formula & symmetry & case & theory & remark & result \\
\hline
decomposition of SiH3CH3* to CH3* + SiH3* on t-MoSi2(112) with Si termination and a precoverage of 9.7 CO/nm² & - & 1.24 nm² surface supercell & optB88-vdW//rev-vdW-DF2 & the same calculation in rev-vdW-DF2 missed its lab check on clean surfaces' barriers; the layer has a lower arrangement that the search missed; the barrier may be too high, as the path starts above the reactants' lowest state; the surface itself rearranges; counts from the reactant's rearranged layer; the top may be too high, as its layer is in a higher form than the reactant's; may include a further rebuilding of the surface; the clean surface was searched harder than the layer; only an estimate, as no saddle converged & energy of the transition state less that on the clean surface, both relative to the gas 0.88 eV \\
amorphous In-Ga-Zn oxide (In:Ga:Zn = 2:3:1) & - & In atom (bonded to 6 O; 2.80 Å from the defect) at interstitial H (charge +1; as a hydroxyl; nearest metals Ga at 2.5 Å, Ga at 2.6 Å, Ga at 2.6 Å, Zn at 2.7 Å and In at 2.8 Å) & HSE06 on r2SCAN geometries & such values missed their lab check, which had only other elements; a learned potential made the glass & quadrupole coupling C_Q of ¹¹⁵In 262 MHz \\
Si(110) with a monolayer of H (one on each outermost Si atom) & - & etch step (*Si)(*SiH)2Si• + SF4(g) → (*Si)(*SiH)2SiF + SF3(g) (the dangling bond taking F from SF4), 1.25 nm² supercell & rev-vdW-DF2//r2SCAN+rVV10 & r2SCAN+rVV10 missed its lab check on barriers; semilocal DFT tends to lower or remove radicals' barriers & activation barrier (from the adsorbed state) 0.29 eV; transition-state energy (relative to the separated reactants) -0.16 eV; reverse barrier (from the adsorbed products) 1.78 eV; overall barrier (largest rise from any state to a later one, desorption included) 0.29 eV \\
Mo(CO)6 on F-terminated wurtzite ZnO(10-10), 11.9 F per nm² & - & molecular adsorption, coverage 0.75 nm⁻² & HSE06-D3//r2SCAN+rVV10 & not checked against measurements; the surface is metastable, as it has a lower form & adsorption energy (negative if bound) -0.69 eV \\
hydroxylated (101) face of α-cristobalite (SiO2) bearing 4.9 Q³ silanols per nm² & - & etch step (*CH2)2(*O)SiF + CH3F(g) → (*CH2)2SiF2 + *OCH3 (CH3F breaking the Si-O back bond; CH2 in place of two of the site's O neighbours), 1.63 nm² supercell & RPBE//r2SCAN+rVV10 & not checked against measurements & reaction energy (from the separated reactants to the product) 1.41 eV \\
amorphous In-Zn oxide (In:Zn = 2:1) & - & In atom (bonded to 6 O; 3.93 Å from the defect) at an O vacancy (charge 0; the missing O was bonded to 3 In; nearest metals In at 1.7 Å, In at 2.1 Å, In at 3.4 Å, In at 3.6 Å and In at 3.8 Å) & HSE06 on r2SCAN geometries & such values missed their lab check, which had only other elements; a learned potential made the glass; it may ionize in a larger cell & quadrupole coupling C_Q of ¹¹⁵In -202 MHz \\
amorphous Ga-Zn mixed oxide with a molar Ga-to-Zn ratio of 2:1 & - & Zn atom (bonded to 4 O at 1.90 to 2.00 Å), non-defective cell, melt-quench realization 5 & r2SCAN & such values missed their lab check; a learned potential made the glass & quadrupole coupling C_Q of ⁶⁷Zn -12.6 MHz; field-gradient asymmetry η 0.54 \\
Ge(100)-(2×1):H with one H per dimer Ge & - & ordered monolayer of the alkene C13H27N (Ge-H* + R-CH=CH2 → Ge-CH2CH2R*, R = 11-aminoundecyl), 3.13 molecules/nm², 1 per cell & rev-vdW-DF2 & not checked against measurements & reaction energy per molecule (from the uncoated surface and the gas, negative if favourable) -2.36 eV; reaction energy per area (from the uncoated surface and the gas, negative if favourable) -7.4 eV/nm² \\
bare Ru(0001) & - & band of the antisymmetric C-H stretch of CH3 bonded to Ru and Si (2 modes per cell) at the reacting site before the step Cl* + SiMe3* → SiMe3Cl (earlier: SiMe3Cl dissociates at its bond to Cl), 1.0 nm² cell & PBEsol & not checked against measurements & infrared intensity (per cell, field normal to the surface) 0.1 km/mol \\
second intermediate in the aqueous cleavage of the Si-H bond of SiH2(NH2)-H (a cluster model of hydrogen-rich nitride or polysilazane) by OH⁻ & - & 3 further explicit waters, etchant at 1 mol/L, associative path; at this point: adduct & B3LYP-D4/C-PCM & - & Si-H distance (bond to the leaving group) 1.486 Å; Si-O distance (new bond) 1.721 Å; angle between the new bond and the bond to the leaving group 101 degrees \\
Ta & Im-3m & Ta-site In impurity at the edge dislocation (b = 1/2⟨111⟩), dislocation with b = 1/2⟨111⟩ lying along ⟨112⟩ in the (110) slip plane, defect–image distance 8.0 Å along the line & PBEsol & the same calculation in r2SCAN missed its lab check & binding energy to the dislocation (positive if they attract) 0.20 eV \\
bare Pt(111) & - & ordered monolayer of the carboxylic acid C8H8O2 (R-COOH → RCOO* + ½ H2, R = benzyl), 3.75 molecules per nm², 1 per cell & rev-vdW-DF2 & this kind of calculation missed its lab check; such tilts were far too large & tilt of the tails from the surface normal 70 degrees \\
reaction of Rh(CH3O)2Cl with CH3OH to form Rh(CH3O)3 and HCl in the gas phase & - & - & r2SCAN-D4//ωB97X-D3(BJ) & the same calculation in ωB97M-V missed its lab check on transition metals' reaction enthalpies & reaction enthalpy at 298 K 42.4 kJ/mol \\
NiSi & Pnma & iridium atoms randomly occupying nickel lattice sites, 24% of Ni sites, equivalent to 12.0 per 100 total lattice sites & LDA on PBEsol geometries & - & density of states at the Fermi level 0.26 states/(eV atom) \\
F⁻-mediated aqueous Si-O bond scission in SiH(CH3)2-OSiH3, modelling a silylated oxide or a low-k film & - & microsolvated by 3 extra waters, 1 mol/L etchant, associative route & ωB97M-V/C-PCM//B3LYP-D4 & this method missed its lab check & Gibbs energy barrier at 25 °C (largest rise from the reactants or any minimum reached first) 68.9 kJ/mol; log10 of the Eyring rate per bond in s⁻¹ (25 °C, 1 mol/L of etchant) 0.7 \\
the reaction Ir(CO)* → Ir* + CO* on Al/Ir-terminated IrAl(110) precovered with 6.8 Al(CH3) per nm² & - & 1.02 nm² cell & harmonic transition-state theory on optB88-vdW//rev-vdW-DF2 & the same calculation in rev-vdW-DF2 missed its lab check on clean surfaces' barriers; the layer rearranges into a higher form than its reference, and a lower one may exist; the barrier may be too high, as the path starts above the reactants' lowest state & log10 of the backward rate constant in s⁻¹ (300 °C, per site at unit coverages) 3.8 \\
4H-SiC & - & complex formed by antisite carbon on the silicon sublattice and phosphorus substituting for silicon (C(Si)–P(Si)), Si(k) and Si(k) sites, total magnetization 0 μ_B (q = +1) and 1 μ_B (q = 0) & HISS & one charge is never the lowest (negative U); such values missed their lab check & vertical photoionization energy (electron release from charge 0) 1.80 eV; vertical emission energy if radiative (hole capture at charge 0) 1.89 eV \\
hydroxyl-terminated bixbyite Y2O3(111) with 3.1 bridging OH groups per square nanometer & - & C atom (in CH3O3S; bonded to 3 H and S) of the adsorbed product of the step OH* + MeSO3H → O3SMe* + H2O, adsorbate coverage of 0.52 per nm² & r2SCAN+rVV10 & the product may have lower forms & bond length C-H 1.09 Å; bond length C-S 1.76 Å; height above the adsorbate-free surface's top heavy atom 3.0 Å \\
an O vacancy near the interface of HfO2/SiO2 on Si(001) & - & 3.6 Å into the amorphous HfO2 from interface 3, the second interface of SiO2 with HfO2, at a site bonded to 3 Hf & r2SCAN & one site in one model; a metastable level in HSE06; not converged with the cell's size; a lower structure may be missing; the same calculation in HSE06 missed its lab check & transition level above valence band of Si (+2/+1) 0.31 eV \\
interstitial Rh atom in a-SiOₓ (x = 1.5) & - & in charge state +2, E_F = (E_VBM + E_CBM)/2, averaged over the most favourable site per cell & DD-PBE0 on r2SCAN geometries & not checked against measurements; the glass is a bond-switching model; the glass settled further in some cells; charge or spin leaves the guest in some cells & solution energy (against a free Rh atom) -0.29 eV \\
monoclinic ZrO2 & P21/c & complex formed by carbon substituting for oxygen and carbon substituting for oxygen (C(O)–C(O)), charge 0, on the O site with 4 Zr at 2.15 to 2.27 Å and the O site with 3 Zr at 2.05 to 2.16 Å, atom: C with 1 C at 1.37 Å and 4 Zr at 2.16 to 2.52 Å, part of the defect & PBEsol ΔSCF on r2SCAN geometries & such values missed their lab check; less sure, as charge may have moved towards the hole & core-level C 1s binding-energy shift (relative to interstitial C at charge +4) -8.57 eV \\
amorphous In-Ga mixed oxide with a molar In-to-Ga ratio of 1:5 & - & O atom (of a hydroxyl; neighbours Ga at 1.89 Å (which has 4 O), Ga at 2.03 Å (6 O); H at 0.974 Å; 0.97 Å from the defect) at interstitial H (charge +1; as a hydroxyl; nearest metals Ga at 2.3 Å, Ga at 2.5 Å, Ga at 2.5 Å, Ga at 2.7 Å and Ga at 3.2 Å) & LAK on r2SCAN geometries & such values missed their lab check; a learned potential made the glass; the sign means little, as η is near 1 & quadrupole coupling C_Q of ¹⁷O 6.89 MHz; field-gradient asymmetry η 0.91 \\
the reaction CH3C(N)NCH2O* → CH3C(N)NCH2* + O* on Cu(111) & - & - & harmonic transition-state theory on rev-vdW-DF2 & this method missed its lab check on barriers & log10 of the forward rate constant in s⁻¹ (200 °C) 6.4; log10 of the forward rate constant in s⁻¹ (300 °C) 7.5; log10 of the forward rate constant in s⁻¹ (400 °C) 8.4; log10 of the backward rate constant in s⁻¹ (300 °C, per site at unit coverages) 11.3 \\
reaction cyclo[CCCHCHCH]* → CCHCHCHC* on Al/Cu-terminated θ-CuAl2(101) & - & - & harmonic transition-state theory on rev-vdW-DF2 & this method missed its lab check on barriers & log10 of the forward rate constant in s⁻¹ (200 °C) -2.6; log10 of the forward rate constant in s⁻¹ (300 °C) 0.3; log10 of the forward rate constant in s⁻¹ (400 °C) 2.3; log10 of the backward rate constant in s⁻¹ (300 °C) 6.9 \\
cleavage of the Si-H bond of Si(GeH3)3-H (a cluster model of SiGe) by HF2⁻ with NH4⁺ in aqueous solution & - & 3 additional explicit water molecules, 1 M preassociated etchant, associative pathway & LC-ωPBE-D3(BJ)/SMD//B3LYP-D4 & this method missed its lab check; the change with temperature is unreliable & log10 of the Eyring rate per bond in s⁻¹ (80 °C, 1 mol/L of preassociated etchant) -2.1 \\
aqueous cleavage of the Si-H bond of Si-H on the dimer of a nine-atom cage cut from Si(100) and capped with H (a cluster model of silicon) by OH⁻ with N(CH3)4⁺ & - & 3 additional explicit water molecules, 1 M preassociated etchant, associative pathway & ωB97M-V/SMD//B3LYP-D4 & this method missed its lab check & gas-phase electronic part of the Gibbs energy barrier at 25 °C -73.6 kJ/mol; continuum solvation part of the Gibbs energy barrier at 25 °C 91.0 kJ/mol; zero-point part of the Gibbs energy barrier at 25 °C -7.8 kJ/mol; thermal enthalpy part of the Gibbs energy barrier at 25 °C 1.6 kJ/mol; entropic (-TΔS) part of the Gibbs energy barrier at 25 °C 54.7 kJ/mol \\
transition state for conversion of TaH2(CH3)Cl2 and H2 into TaH3Cl2 and CH4 by homogeneous vapor-phase protonolysis & - & reaction path with 2S+1 = 1 & ωB97X-D3(BJ) & - & Ta-C distance (breaking bond) 2.33 Å; Ta-C Mayer bond order (breaking bond) 0.70; H-H distance (breaking bond) 0.99 Å; H-H Mayer bond order (breaking bond) 0.38; Ta-H distance (forming bond) 1.87 Å; Ta-H Mayer bond order (forming bond) 0.50 \\
aqueous-phase hydrolysis of the Si-O linkage by H3O⁺ in the Si(OH)2F-OSi(OH)3 cluster representing SiO2 & - & microsolvated by 4 extra waters, 1 mol/L etchant, associative route & ωB97M-V/SMD//B3LYP-D4 & this method missed its lab check; probably too high, as the hydronium must stay beside the bond & electronic energy of the reactant complex relative to the separated reactants -60.5 kJ/mol; electronic energy of the first transition state relative to the separated reactants (Si-O forms) -30.3 kJ/mol; electronic energy of the second transition state relative to the separated reactants (H transfer) -22.9 kJ/mol; electronic energy of the second intermediate relative to the separated reactants (adduct) -28.9 kJ/mol; electronic energy of the third transition state relative to the separated reactants (H transfer) -11.5 kJ/mol; electronic energy of the third intermediate relative to the separated reactants (adduct) -21.1 kJ/mol \\
bare, unpassivated (110) RuAl & - & surface Ru atom (bonded to 6 Al and 4 Ru, and to C of the adsorbate; 0.1 Å above the adsorbate-free surface's top heavy atom; one of 4 alike) beside intact adsorbed MgCp2, adsorbate coverage of 1.00 per nm² & PBEsol ΔSCF on r2SCAN+rVV10 geometries & its lab check passed, but had no case like this; partly dissociated, with a bond stretched by over 18%; its calibration, in a metal, may not carry over; at best metastable, as a reacted form is lower & core-level Ru 3d5/2 binding energy (from the Fermi level, calibrated to one measured line) 278.66 eV \\
amorphous Ga-Zn oxide (Ga:Zn = 5:1) & - & O vacancy (charge +1; the missing O was bonded to 4 Ga; nearest metals Ga at 1.8 Å, Ga at 2.0 Å, Ga at 2.2 Å, Ga at 2.4 Å and Ga at 3.0 Å) & r2SCAN & not checked against measurements; a learned potential made the glass; this form is never the stable one in HSE06 & standard deviation of the whole ESR pattern from In, Ga and H hyperfine splittings 126.8 mT; standard deviation of the whole ESR pattern from In, Ga and H hyperfine splittings (without the nucleus that adds most) 8.6 mT; participation ratio of the spin (as a share of a cell of about 170 atoms) 0.026 \\
(Sr, Ta) co-doped TiO2 in the α-PbO2 structure (1 Sr and 2 Ta on Ti sites per 16 f.u.) & - & lowest in energy of the arrangements tried, cell shape and volume relaxed & r2SCAN+rVV10 & this method missed its lab check; the rutile cell can't hold a distortion that may lower it; the α-PbO2-type cell is partly reconstructed; these methods wrongly put other TiO2 phases below rutile; the α-PbO2-type cell's phonons weren't tested & energy relative to the rutile phase -64.4 meV per formula unit \\
SiH4 adsorbed on Ru/Si-terminated CsCl-type RuSi(110) precovered with 3.1 PF3 per nm² & - & 0.97 nm² surface supercell & optB88-vdW//rev-vdW-DF2 & the same calculation in rev-vdW-DF2 missed its lab check on clean surfaces; an adsorbed state may be short-lived; it may split as it lands & change in adsorption energy from the clean surface (positive if weaker) 0.26 eV \\